gaseous Ti(NMe2)3(SMe)⁺, doublet, cation of: tris(dimethylamido)(methanethiolato)titanium
functional: ωB97X-D3(BJ)
maximum spin population on an individual dimethylamide ligand from Hirshfeld analysis: 0.90
Hirshfeld spin density on the methanethiolato (SMe) ligand: 0.03